rev-vdW-DF2 predicts that the cyclic adsorbate cyclo[C(C)CCHC(CC)CHCH] on a Ru(0001) slab has a shortest C-Ru distance (adsorbate C, surface Ru) of 2.03 Å and a longest C-C bond length in the adsorbate of 1.50 Å.